Within LAK on r2SCAN geometries, an O atom (bonded to 2 Ga and 1 Zn; 3.35 Å from the defect) at an O vacancy holding one H (charge +1; as H on metal; the missing O was bonded to 2 In and 1 Zn; nearest metals In at 2.0 Å, In at 2.1 Å, Zn at 2.2 Å, Zn at 3.1 Å and Ga at 3.2 Å) in low-density non-crystalline InGaZnO$_4$ (mass density 5.24 g/cm³) (remark: such values missed their lab check; a learned potential made the glass) is found to have a quadrupole coupling C_Q of ¹⁷O of 4.49 MHz.